Al self-diffusion along the Σ13 (510)[001] symmetric tilt grain boundary in fcc Al; DFT (PBEsol) (remark: the same calculation in r2SCAN missed its lab check); formation energy of the Al vacancy: 0.27 eV; formation energy of the Al self-interstitial: 0.17 eV
Al self-diffusion along the coincidence interface of Al(111) with Al2-terminated α-Al2O3(0001), 3:1 surface unit cells, twist angle 30°, in-plane strain in Al$_{2}$O$_{3}$ of 2.8% and 2.8%; DFT (PBEsol) (remark: the same calculation in r2SCAN missed its lab check; an idealized interface; the interface's composition is only metastable; a lower structure of the clean boundary exists); formation energy of the Al vacancy: 0.80 eV; formation energy of the Al self-interstitial: 1.90 eV